* orthorhombic Bi2TeO6 (010)/monoclinic YTaO4 (001): r²SCAN+rVV10 ideal work of separation 2.19 J/m^2, smallest cross-interface atomic separation 2.10 Å, interface dipole barrier -0.32 eV